CuIn4AlS8 (No. 111) was studied in GGA-PBEsol, where its bulk modulus equals 36 GPa.

Within GGA-PBEsol, Hf2CuGa (No. 225) is found to have a bulk modulus of 138 GPa.

Hf3SnSe5Te3 (P3m1) was studied in rVV10, where its bulk modulus equals 32 GPa.

Nb3TiCN2 (No. 71) was studied in GGA-PBEsol, where its bulk modulus equals 268 GPa.

WRuIr2 (No. 139) was studied in GGA-PBEsol, where its bulk modulus equals 370 GPa.

Within PET-MAD-S 1.6 (machine-learned potential), Al4PAs2Sb (No. 160) is found to have a bulk modulus of 65 GPa.

TaWCo4 (No. 65) was studied in r²SCAN (remark: doubtful: it relaxed to a cell whose proportions differ from the given one's by over 8%), where its bulk modulus equals 218 GPa.

Within rVV10, SrPbCu2O2Te2 (No. 156) is found to have a bulk modulus of 53 GPa.